Computed values

Q: What does r2SCAN give for TaIrRhIn [I-4m2]?
A: The enthalpy of formation is -0.5 eV per atom.

Q: What does PBEsol give for Ni2AuZn3 [P4/mmm]?
A: The enthalpy of formation is -0.2 eV per atom.

Q: What does PET-OMAD-S (machine-learned potential) give for Zr5TaC2N4 [P-6m2]?
A: The Voigt–Reuss–Hill shear modulus is 144.0 GPa, the Hill-averaged Young's modulus is 357.5 GPa, the C11 is 435.4 GPa, the C12 is 143.5 GPa, the C13 is 109.2 GPa and the C33 is 476.6 GPa.

Q: What does MS0 give for AuInSn [P4/nmm]?
A: The enthalpy of formation is -0.2 eV per atom.

Task: estimate the TASK result for MgTl2SiTe4 [I-42m].
Answer: electron band mass 0.46 m_e

Task: estimate the PBEsol result for Sn3Si5GeC3 [Cm] (+3% biaxial strain in the (001) plane) (remark: without LO-TO splitting).
Answer: highest Γ-point phonon frequency 700 cm^-1

Task: estimate the r²SCAN+D3(BJ) result for AlGaO3 [Cmc21].
Answer: maximum zone-centre phonon frequency ω_max of the modelled cell 808.2 cm^-1

Q: What does r2SCAN give for BaGa2PbO6 [R-3]?
A: The enthalpy of formation is -2.0 eV per atom.